Simulation summary

When a near-interface V_C at Al2O3/4H-SiC(0001) (1.4 Å into the 4H-SiC from interface 1, the Si face, (0001), of 4H-SiC against Al2O3, at a site bonded to 4 Si) is calculated with HISS (remark: one site in one model; the defect moves or rebonds away from this site; not converged with the cell's size; the same calculation in HSE06 missed its lab check), the effective correlation energy U (charge +3) is -0.02 eV and the effective correlation energy U (charge +2) is 1.89 eV.
We ran HSE06 on a single Ge vacancy in the near-interface region of GeO2 on (001)-oriented Ge (8.4 Å into the Ge from interface 2, at a site bonded to 4 Ge) (remark: one site in one model; not converged with the cell's size; this method missed its lab check) and found that its effective correlation energy U (charge 0) is 0.36 eV, its effective correlation energy U (charge -1) is 0.14 eV, its effective correlation energy U (charge -2) is 0.47 eV and its effective correlation energy U (charge -3) is 0.27 eV.
We ran HISS on silicon interstitial close to the SiO2/Si3N4 interface (6.6 Å into the amorphous Si3N4 from interface 2, bonded to 4 N at charge +4, bonded to 1 H + 2 N + 1 Si at charge -2) (remark: one site in one model; includes a wider rearrangement of the stack; its rebonding leaves an atom further out short of a bond; the defect moves or rebonds away from this site; not converged with the cell's size; its depth differs with its charge; the same calculation in HSE06 missed its lab check) and found that its effective correlation energy U (charge 0) is 1.77 eV.
When a Si vacancy near the interface of Si3N4 on Si(111) (1.7 Å into the Si from interface 1, at a site bonded to 4 Si) is calculated with HSE06 (remark: one site in one model; the defect moves or rebonds away from this site; this method missed its lab check), the effective correlation energy U (charge +1) is -0.74 eV, the effective correlation energy U (charge 0) is 2.88 eV and the effective correlation energy U (charge -1) is -1.10 eV.
We ran HISS on H interstitial close to the SiO2/Si(001) interface, 1.5% biaxially strained in tension (1.2 Å into the amorphous SiO2 from interface 1, bonded to 1 Si at charge +1, bonded to 1 H at charge -1) (remark: one site in one model; includes a wider rearrangement of the stack; its rebonding leaves an atom further out short of a bond; the defect moves or rebonds away from this site; the H stays a proton, with its electrons on the stack's own atoms; not converged with the cell's size; its depth differs with its charge; the same calculation in HSE06 missed its lab check) and found that its effective correlation energy U (charge 0) is -0.41 eV.
We ran r²SCAN on H_i near the SiO2/Al0.25Ga0.75N interface, both polar faces of Al0.25Ga0.75N (1.0 Å into the amorphous SiO2 from interface 1, the metal face, (0001), of Al0.25Ga0.75N against SiO2, bonded to 1 O at charge +1, bonded to 1 Ga at charge -1) (remark: one site in one model; the H stays a proton, with its electrons on the stack's own atoms; the same calculation in HSE06 missed its lab check) and found that its effective correlation energy U (charge 0) is -1.46 eV.
We ran r²SCAN on interstitial O near the interface of SiO2 on the polar faces of 4H-SiC (4.6 Å into the 4H-SiC from interface 1, the Si face, (0001), of 4H-SiC against SiO2, bonded to 1 C + 1 Si at charge 0, bonded to 3 Si at charge -2) (remark: one site in one model; a charge may be bound only by the small cell; the same calculation in HSE06 missed its lab check) and found that its effective correlation energy U (charge -1) is -1.05 eV.
We ran HSE06 on an Al vacancy near the interface of Si3N4 on the polar faces of Al0.25Ga0.75N (3.9 Å into the Al0.25Ga0.75N from interface 2, the N face, (000-1), of Al0.25Ga0.75N against Si3N4, at a site bonded to 4 N) (remark: one site in one model; a nearby site is lower; a lower state of another sort isn't counted; the defect moves or rebonds away from this site; not converged with the cell's size; this method missed its lab check) and found that its effective correlation energy U (charge -2) is 0.24 eV.
When interstitial O atom in the vicinity of the a-Al2O3/a-InGaZn4O7 interface (0.1 Å into the amorphous Al2O3 from interface 1, bonded to 2 O at charge +2, bonded to 2 Al + 3 Zn at charge -2) is calculated with r²SCAN (remark: one site in one model; the defect moves or rebonds away from this site; not converged with the cell's size; its depth differs with its charge; the same calculation in HSE06 missed its lab check), the effective correlation energy U (charge 0) is 0.12 eV.
We ran TASK on interstitial O atom in the vicinity of the a-HfO2/a-InGaZnO4 interface (4.5 Å into the amorphous InGaZnO4 from interface 2, bonded to 2 O at charge +2, bonded to 1 In + 2 Zn at charge -2) (remark: one site in one model; the defect moves or rebonds away from this site; not converged with the cell's size; its depth differs with its charge; the same calculation in HSE06 missed its lab check) and found that its effective correlation energy U (charge -1) is 0.18 eV.
We ran HISS on near-interface Zn_Al in an a-Al2O3/a-In3GaZn2O8 stack (1.3 Å into the amorphous Al2O3 from interface 1, at a site bonded to 4 O) (remark: one site in one model; includes a wider rearrangement of the stack; involves a charge at which the stack's own anions bond to each other; the same calculation in HSE06 missed its lab check) and found that its effective correlation energy U (charge 0) is -0.79 eV.
When O-vacancy defect near the interface between HfSiO4 and Si(001) (1.2 Å into the amorphous HfSiO4 from interface 2, the lower (001) face of Si against HfSiO4, at a site bonded to 1 Hf + 1 Si) is calculated with HISS (remark: one site in one model; not converged with the cell's size; a lower structure may be missing; the same calculation in HSE06 missed its lab check), the effective correlation energy U (charge +1) is -0.18 eV.